Simulation summary

C36 TiCr2, r2SCAN structure by PBEsol => product ρλ of resistivity and mean free path (constant mean free path, along a) 15.4 ×10⁻¹⁶ Ω m², product ρλ of resistivity and mean free path (constant mean free path, along c) 16.9 ×10⁻¹⁶ Ω m², product ρλ of resistivity and mean free path (constant mean free path, from the conductivity's mean over directions) 15.9 ×10⁻¹⁶ Ω m²
hexagonal Lu-Ir-Sn compound LuIrSn (space group No. 189), r2SCAN structure by HSE06 => product ρλ of resistivity and mean free path (constant mean free path, along a) 26.2 ×10⁻¹⁶ Ω m², product ρλ of resistivity and mean free path (constant mean free path, along c) 11.2 ×10⁻¹⁶ Ω m², product ρλ of resistivity and mean free path (constant mean free path, from the conductivity's mean over directions) 18.1 ×10⁻¹⁶ Ω m²
Heusler LiNi2Sn by r²SCAN with spin–orbit coupling (remark: not checked against measurements; the lattice has imaginary phonons at 295 K in one or more functionals) => product ρλ of resistivity and mean free path (constant mean free path) 7.37 ×10⁻¹⁶ Ω m²
B27-TiB by r²SCAN with spin–orbit coupling (remark: not checked against measurements) => product ρλ of resistivity and mean free path (constant mean free path, along a) 18.2 ×10⁻¹⁶ Ω m², product ρλ of resistivity and mean free path (constant mean free path, along b) 6.00 ×10⁻¹⁶ Ω m², product ρλ of resistivity and mean free path (constant mean free path, along c) 15.6 ×10⁻¹⁶ Ω m², product ρλ of resistivity and mean free path (constant mean free path, averaged over directions) 10.5 ×10⁻¹⁶ Ω m²
rock-salt TaC (space group No. 225) by PBEsol (remark: not checked against measurements; the phonons aren't converged) => product ρλ of resistivity and mean free path (constant mean free path) 6.94 ×10⁻¹⁶ Ω m²
CaZnPb (space group P63/mmc), r2SCAN structure by r2SCAN => product ρλ of resistivity and mean free path (constant mean free path, along a) 83.5 ×10⁻¹⁶ Ω m², product ρλ of resistivity and mean free path (constant mean free path, along c) 352 ×10⁻¹⁶ Ω m², product ρλ of resistivity and mean free path (constant mean free path, from the conductivity's mean over directions) 112 ×10⁻¹⁶ Ω m²
tetragonal strontium ruthenium arsenide (SrRu2As2) (space group No. 139), r2SCAN structure by PBEsol => product ρλ of resistivity and mean free path (constant mean free path, along a) 23.3 ×10⁻¹⁶ Ω m², product ρλ of resistivity and mean free path (constant mean free path, along c) 22.6 ×10⁻¹⁶ Ω m², product ρλ of resistivity and mean free path (constant mean free path, from the conductivity's mean over directions) 23.0 ×10⁻¹⁶ Ω m²
skutterudite BaPt4Ge12, r2SCAN structure by HSE06 => product ρλ of resistivity and mean free path (constant mean free path) 19.8 ×10⁻¹⁶ Ω m²
L12 ZrIr3 (space group Pm-3m) by RPBE (remark: not checked against measurements) => product ρλ of resistivity and mean free path (constant mean free path) 8.25 ×10⁻¹⁶ Ω m²
orthorhombic titanium palladium silicide (TiPdSi) (space group No. 62), r2SCAN structure, axes b < a < c by LAK => product ρλ of resistivity and mean free path (constant mean free path, along a) 123 ×10⁻¹⁶ Ω m², product ρλ of resistivity and mean free path (constant mean free path, along b) 90.2 ×10⁻¹⁶ Ω m², product ρλ of resistivity and mean free path (constant mean free path, along c) 113 ×10⁻¹⁶ Ω m², product ρλ of resistivity and mean free path (constant mean free path, from the conductivity's mean over directions) 107 ×10⁻¹⁶ Ω m²
hexagonal hafnium copper silicide (Hf3Cu4Si2) (space group No. 189), r2SCAN structure by LAK => product ρλ of resistivity and mean free path (constant mean free path, along a) 27.2 ×10⁻¹⁶ Ω m², product ρλ of resistivity and mean free path (constant mean free path, along c) 25.0 ×10⁻¹⁶ Ω m², product ρλ of resistivity and mean free path (constant mean free path, from the conductivity's mean over directions) 26.4 ×10⁻¹⁶ Ω m²
orthorhombic Zr-Rh compound Zr3Rh5 (space group No. 63), r2SCAN structure, axes b < c < a by r²SCAN with spin–orbit coupling => product ρλ of resistivity and mean free path (constant mean free path, along a) 22.4 ×10⁻¹⁶ Ω m², product ρλ of resistivity and mean free path (constant mean free path, along b) 27.3 ×10⁻¹⁶ Ω m², product ρλ of resistivity and mean free path (constant mean free path, along c) 29.1 ×10⁻¹⁶ Ω m², product ρλ of resistivity and mean free path (constant mean free path, from the conductivity's mean over directions) 25.9 ×10⁻¹⁶ Ω m²